Calculated properties

Within SevenNet-l3i5 (machine-learned potential), orthorhombic LaZnPt₄ (Cmmm) (remark: doubtful: the cell and its end members may not have kept one structure) is found to have an E_mix (ref. LaZn₅ and LaPt₅, both P6/mmm) of -130.9 meV/atom. Within r2SCAN, orthorhombic LaZn₂Pt₃ (Cmmm) (remark: doubtful: it includes the strain energy of another functional's geometry) is found to have an E_mix (ref. LaZn₅ and LaPt₅, both P6/mmm) of -231.9 meV/atom.